We ran ωB97M-V//ωB97X-D3(BJ) on gaseous Se(NH2) (name: amidoselenium) and found that its negative-ion energy change on relaxing from the neutral's geometry is -0.49 eV.
We ran ωB97M-V//ωB97X-D3(BJ) on gaseous RhF2Cl (name: chlorodifluororhodium) (remark: a ground state's spin is unsure) and found that its negative-ion energy change on relaxing from the neutral's geometry is -0.42 eV.
When gaseous CrO (name: chromium monoxide) is calculated with ωB97M-V//ωB97X-D3(BJ) (remark: a ground state's spin is unsure), the negative-ion energy change on relaxing from the neutral's geometry is 0.01 eV.
When gaseous ScH2 (name: scandium dihydride) is calculated with ωB97M-V//ωB97X-D3(BJ) (remark: spin-contaminated), the negative-ion energy change on relaxing from the neutral's geometry is -0.01 eV.
When gaseous Rh(NMe2) (name: (dimethylamido)rhodium) is calculated with ωB97M-V//ωB97X-D3(BJ) (remark: spin-contaminated), the negative-ion energy change on relaxing from the neutral's geometry is -0.04 eV.
We ran ωB97M-V//ωB97X-D3(BJ) on gaseous W(CO)2(PH3) (name: dicarbonyl(phosphine)tungsten) and found that its negative-ion energy change on relaxing from the neutral's geometry is -0.05 eV.
We ran ωB97M-V//ωB97X-D3(BJ) on gaseous RuF5 (name: ruthenium pentafluoride) (remark: a ground state's spin is unsure) and found that its negative-ion energy change on relaxing from the neutral's geometry is -0.58 eV.
We ran ωB97M-V//ωB97X-D3(BJ) on gaseous RhClBr2 (name: dibromochlororhodium) (remark: a ground state's spin is unsure) and found that its negative-ion energy change on relaxing from the neutral's geometry is -1.04 eV.